DFT results

formula  system  theory  remark  average Bader charge of the cations in cation plane 7 [e]  average Bader charge of the cations in cation plane 8 [e]
shorted FeCAP made of (001)-oriented Pca21 Hf₀.₅Zr₀.₅O₂ and Mo(110) electrodes  8 cation planes thick, ordered alloy, bcc Mo strained to fit the film, abrupt single-domain model, polarization counted from cubic fluorite, with Nb in place of the metal of the electrode's first plane at its top interface, polarized away from the top interface, planes counted from the interface that the polarization points away from  r²SCAN+rVV10  not checked against measurements  2.66  2.25